DFT results

[GGA-PBEsol] TiSiO4 (space group P2): atomic volume = 15.9 Å³/atom